First-principles data

[GGA-PBEsol] perovskite CaTiO3 with 1 La for Ca and 1 Li for Ca in 8 formula units, lowest arrangement found, stress-free, space group Pm, pseudocubic axes a ≤ b ≤ c (remark: not checked against measurements; the perovskite cell's tilts and polarity may come from its cation order): mean angle subtended at a shared anion by adjacent octahedral cations = 153.4 °, largest deviation of α, β or γ from 90° = 1.2 °
[TASK] an O vacancy near the interface of amorphous Al2O3 on amorphous SiO2, 5.2 Å into the amorphous Al2O3 from interface 1 (remark: one site in one model; a metastable level in HSE06; includes a wider rearrangement of the stack; the same calculation in HSE06 missed its lab check): thermodynamic transition level ε(+1/0) relative to the valence band maximum of amorphous Al₂O₃ = 3.50 eV
[LAK ΔSCF on r2SCAN geometries] amorphous oxide of In and Ga in the atomic ratio 1:1, O atom (neighbours Ga at 1.98 Å (which has 5 O), In at 2.15 Å (6 O), In at 2.17 Å (6 O), In at 2.25 Å (5 O); 2.03 Å from the defect) at an O vacancy holding one H (charge +1; as H on metal; the missing O was bonded to 2 In and 2 Ga; nearest metals Ga at 1.6 Å, In at 2.2 Å, In at 2.3 Å, Ga at 2.6 Å and Ga at 3.6 Å) (remark: not checked against measurements; a learned potential made the glass; without the cell's charged background, about 0.2 eV higher per unit of positive charge): ΔBE(O 1s) relative to the O mean in the defect-free film = 0.00 eV
[r²SCAN] amorphous In-Ga-Zn oxide (In:Ga:Zn = 2:3:1), Ga atom (bonded to 4 O; 2.75 Å from the defect) at an O vacancy (charge +2; the missing O was bonded to 2 In, 1 Ga and 1 Zn; nearest metals In at 2.3 Å, In at 2.6 Å, Zn at 2.7 Å, Ga at 2.7 Å and In at 3.4 Å) (remark: not checked against measurements; a learned potential made the glass; without the cell's charged background, about 0.2 eV higher per unit of positive charge; with the core hole its sign may differ): Ga 1s XPS binding energy shift (initial-state approximation) referenced to the mean of all Ga sites in the defect-free film = 0.26 eV, Ga 1s binding energy shift without final-state effects, relative to the same atom in the absence of the defect = 0.12 eV
[HSE] monoclinic ZrO2 [P21/c], F on O's site next to Y on Zr's site, charge -1, spin 1/2, on the O site with 3 Zr at a mean 2.09 Å, about C1 symmetry, nucleus: Zr with 6 O at 2.09 to 2.30 Å and 1 F at 2.18 Å, with the most spin: Voronoi atomic spin population ρ = 0.335 electrons, net s-electron spin within the atom's projector augmented-wave sphere = 0.022 electrons, d-projected spin magnetization within the atom's PAW sphere = 0.250 electrons, f-projected spin magnetization within the atom's PAW sphere = 0.001 electrons
[rev-vdW-DF2] cleavage of hydrogen from surface-bound CH₃CH₂CH₂CH, with CH₃CH₂CH₂C and H both staying adsorbed, on Ni₂Al₃(10-11) terminated by aluminum (remark: not checked against measurements): ΔE_rxn (species adsorbed separately) = -0.40 eV
[rev-vdW-DF2] the reaction Zr(N(CH3)2)3(Cp)* + H* → Zr(N(CH3)2)3* + CpH* on Al-terminated D023-ZrAl3(110) (remark: this method missed its lab check; a lower path, on which other bonds change too, may exist; a lower minimum lies just before the saddle): activation energy relative to the separately adsorbed reactants = 1.27 eV
[r²SCAN] W_i in amorphous HfAl₂O₅, charge q = +3, E_F − E_VBM = E_g/2, mean of the per-cell minimum-energy sites (remark: not checked against measurements; a learned potential made the glass): solution energy relative to bulk W = 2.72 eV, solution energy referenced to the isolated W atom = -5.20 eV